oxygen atom bound to the bare titanium(0001) surface (adsorbate density 0.84 nm^-2) was studied in vdW-DF2, where its min. d(O–Ti), adsorbate O to surface Ti equals 1.96 Å.

OH on clean C54-TiSi₂(001) (associative (non-dissociative) adsorption at 0.64 nm⁻²) was studied in rev-vdW-DF2 (remark: the thin slab distorts; the surface is metastable, as it has a lower form), where its min. d(O–Ti), adsorbate O to surface Ti equals 1.82 Å.